r²SCAN-D4//ωB97X-D3(BJ) run on gaseous Si2H5(NiPr2), name: (diisopropylamino)disilane (remark: this method's mean absolute error is over its lab check's limit; the ion is at best metastable) finished: EA (adiabatic) = -0.42 eV
ωB97M-V//ωB97X-D3(BJ) run on gaseous SiHCl2SiCl2 (remark: not checked against measurements) finished: EA (adiabatic) = 3.08 eV
PBE0-D3(BJ)//ωB97X-D3(BJ) run on gaseous 2-C4F8, name: (E)-octafluoro-2-butene (remark: this method's mean absolute error is over its lab check's limit; the ion is twisted about the double bond) finished: EA (adiabatic) = 0.90 eV
ωB97M-V//ωB97X-D3(BJ) run on gaseous GeMe2(CH2Ph), name: (benzyl)dimethylgermanium (remark: not checked against measurements) finished: EA (adiabatic) = 1.51 eV
B2GP-PLYP-D3(BJ)//ωB97X-D3(BJ) run on gaseous Si(CF3)Cl2, name: dichloro(trifluoromethyl)silicon finished: EA (adiabatic) = 2.99 eV
PBE0-D3(BJ)//ωB97X-D3(BJ) run on gaseous BCl2(NEtMe), name: dichloro(ethylmethylamino)borane (remark: not checked against measurements; the ion is at best metastable; a dipole-bound anion wouldn't show in this basis) finished: EA (adiabatic) = -0.60 eV
ωB97M-V//ωB97X-D3(BJ) run on gaseous MnI(CO), name: carbonyliodomanganese (remark: not checked against measurements; spin-contaminated) finished: EA (adiabatic) = 1.24 eV
ωB97M-V//ωB97X-D3(BJ) run on gaseous CF3CHFCHF2, name: 1,1,1,2,3,3-hexafluoropropane (remark: not checked against measurements) finished: adiabatic electron affinity (AEA) with a strongly stretched anion geometry = 0.06 eV, VDE (pronounced bond lengthening in the anion) = 3.27 eV
PBE0-D3(BJ)//ωB97X-D3(BJ) run on gaseous SiH3Br, name: bromosilane (remark: not checked against measurements; the ion is at best metastable) finished: EA (adiabatic) = 0.10 eV, anion vertical electron detachment energy (VEDE) = 2.05 eV
ωB97M-V//ωB97X-D3(BJ) run on gaseous nBuSH, name: 1-butanethiol (remark: not checked against measurements; the ion is at best metastable) finished: adiabatic electron affinity for forming the anion as weakly bound fragments = -0.61 eV
ωB97M-V//ωB97X-D3(BJ) run on gaseous ZnMe(OiPr), name: isopropoxo(methyl)zinc (remark: not checked against measurements; the ion is at best metastable) finished: EA (adiabatic) = -0.20 eV, anion vertical electron detachment energy (VEDE) = 0.90 eV
ωB97M-V//ωB97X-D3(BJ) run on gaseous Hf(OMe)3(NCMe), name: (acetonitrile)trimethoxohafnium (remark: not checked against measurements) finished: EA (adiabatic) = 0.58 eV
B2GP-PLYP-D3(BJ)//ωB97X-D3(BJ) run on gaseous SO, name: sulfur monoxide finished: EA (adiabatic) = 1.02 eV
PBE0-D3(BJ)//ωB97X-D3(BJ) run on gaseous HONO, name: nitrous acid (remark: this method's mean absolute error is over its lab check's limit) finished: EA (adiabatic) = 0.39 eV
r²SCAN-D4//ωB97X-D3(BJ) run on gaseous Ta(O)H(OiPr)2, name: hydridodiisopropoxooxotantalum (remark: not checked against measurements; the ion is at best metastable; a dipole-bound anion wouldn't show in this basis) finished: EA (adiabatic) = -0.07 eV
PBE0-D3(BJ)//ωB97X-D3(BJ) run on gaseous SnH3(OMe), name: trihydrido(methoxo)tin (remark: not checked against measurements; the ion is at best metastable) finished: EA (adiabatic) = 0.07 eV, anion vertical electron detachment energy (VEDE) = 1.57 eV
CCSD(T)//ωB97X-D3(BJ) run on gaseous SiHF2I, name: difluoroiodosilane (remark: not checked against measurements) finished: EA (adiabatic) = 0.41 eV, anion vertical electron detachment energy (VEDE) = 2.36 eV
PBE0-D3(BJ)//ωB97X-D3(BJ) run on gaseous C2F6, name: hexafluoroethane (remark: not checked against measurements; the ion is at best metastable) finished: adiabatic electron affinity (AEA) with a strongly stretched anion geometry = -0.90 eV, VDE (pronounced bond lengthening in the anion) = 2.77 eV
CCSD(T)//ωB97X-D3(BJ) run on gaseous Ru(CO), name: carbonylruthenium (remark: not checked against measurements; spin-contaminated) finished: EA (adiabatic) = 1.33 eV, anion vertical electron detachment energy (VEDE) = 1.36 eV
ωB97M-V//ωB97X-D3(BJ) run on gaseous RuBr(CO)3, name: bromotricarbonylruthenium (remark: not checked against measurements; unsure, as CCSD(T) disagrees) finished: EA (adiabatic) = 2.59 eV
PBE0-D3(BJ)//ωB97X-D3(BJ) run on gaseous GeH3(SMe), name: (methanethiolato)germane (remark: not checked against measurements; the ion is at best metastable) finished: EA (adiabatic) = -0.20 eV, anion vertical electron detachment energy (VEDE) = 1.31 eV
r²SCAN-D4//ωB97X-D3(BJ) run on gaseous SiH2(iBu), name: dihydrido(isobutyl)silicon (remark: this method's mean absolute error is over its lab check's limit) finished: EA (adiabatic) = 1.11 eV
PBE0-D3(BJ)//ωB97X-D3(BJ) run on gaseous InH3(PMe3), name: trihydrido(trimethylphosphine)indium (remark: not checked against measurements; the ion is at best metastable; a dipole-bound anion wouldn't show in this basis) finished: adiabatic electron affinity for forming the anion as weakly bound fragments = -0.08 eV
ωB97M-V//ωB97X-D3(BJ) run on gaseous ZnEt2(NHMe2), name: (dimethylamine)diethylzinc (remark: not checked against measurements; the ion is at best metastable; a dipole-bound anion wouldn't show in this basis) finished: adiabatic electron affinity for forming the anion as weakly bound fragments = -0.71 eV
ωB97M-V//ωB97X-D3(BJ) run on gaseous SnCl(NEt2), name: chloro(diethylamido)tin (remark: not checked against measurements) finished: EA (adiabatic) = 0.90 eV
B2GP-PLYP-D3(BJ)//ωB97X-D3(BJ) run on gaseous [LiH]2, name: lithium hydride dimer (remark: not checked against measurements; the ion is at best metastable) finished: EA_ad (rearranged anion structure) = 0.05 eV, VDE of the anion after isomerisation = 1.02 eV
CCSD(T)//ωB97X-D3(BJ) run on gaseous ZrClBr, name: bromochlorozirconium (remark: not checked against measurements; a ground state's spin is unsure) finished: EA (adiabatic) = 1.62 eV, anion vertical electron detachment energy (VEDE) = 1.64 eV
r²SCAN-D4//ωB97X-D3(BJ) run on gaseous GaMe3(OMe2), name: (dimethyl ether)trimethylgallium (remark: not checked against measurements; the ion is at best metastable; a dipole-bound anion wouldn't show in this basis) finished: adiabatic electron affinity for forming the anion as weakly bound fragments = -0.40 eV
CCSD(T)//ωB97X-D3(BJ) run on gaseous Te(vinyl)2, name: divinyltellurium (remark: not checked against measurements; the ion is at best metastable) finished: EA (adiabatic) = -0.30 eV, anion vertical electron detachment energy (VEDE) = 0.99 eV
ωB97M-V//ωB97X-D3(BJ) run on gaseous GaMe2(NEt2), name: (diethylamido)dimethylgallium (remark: not checked against measurements; the ion is at best metastable) finished: EA (adiabatic) = -0.25 eV, anion vertical electron detachment energy (VEDE) = 0.58 eV
ωB97M-V//ωB97X-D3(BJ) run on gaseous CH3Si(O)(CH3)OCH3 (remark: not checked against measurements) finished: EA (adiabatic) = 3.08 eV
ωB97M-V//ωB97X-D3(BJ) run on gaseous Hf(NEt2)2, name: bis(diethylamido)hafnium (remark: not checked against measurements; more diffuse functions might bind the anion more) finished: EA (adiabatic) = 0.03 eV, anion vertical electron detachment energy (VEDE) = 0.18 eV